Simulation summary

We ran r2SCAN+rVV10 on S2Th [P-3m1] and found that its net magnetic moment μ is 0.00 μ_B/atom. When Mg5O78OsTe36 [P3] is calculated with DFT-r2SCAN, the volumetric mass density is 5.92 g/cm^3, the energy relative to competing phases is 24 meV atom⁻¹ and the atomization energy per atom is 3.88 eV/atom. When the (11-20) surface of Ca3GeTe4 [R3m] is calculated with r2SCAN+rVV10, the surface energy per unit area is 0.57 J/m^2. When the (112) surface of Pd3S [Cmcm] is calculated with DFT-r2SCAN, the ΔE_O* (r2SCAN) is 1.58 eV, the r²SCAN adsorption energy of OOH is 3.41 eV and the r²SCAN adsorption energy difference ΔE_O − ΔE_OOH is -1.83 eV. When the (10-10) surface of Ru7W [P-6m2] is calculated with DFT-r2SCAN, the surface energy per unit area is 2.99 J/m^2. When In2N6ScW4 [R-3m] is calculated with r2SCAN+rVV10, the formation energy from the elements is -0.65 eV/atom. We ran DFT-PBEsol on the (11-20) surface of Ge5N10O6Re4Zn3 [R3m] and found that its surface energy per unit area is 1.96 J/m^2. When the (210) surface of NiRhTa6 [Pm-3] (spin polarisation off) is calculated with DFT-r2SCAN, the vacuum work function is 4.40 eV. When In6As2Se5S [Pm] is calculated with r2SCAN+rVV10, the formation energy from the elements is -0.55 eV/atom. We ran r2SCAN+rVV10 on BiSi3Th4 [R-3m] and found that its theoretical energy band gap is 0.00 eV. We ran DFT-r2SCAN on the (001) surface of Cu2PaRbS4 [C2/m] (remark: may be polar) and found that its surface energy per unit area is 0.49 J/m^2. We ran r2SCAN+rVV10 on C4N5S3 [P2_1/c] and found that its volumetric mass density is 2.25 g/cm^3, its energy relative to competing phases is 297 meV atom⁻¹ and its atomization energy per atom is 5.06 eV/atom.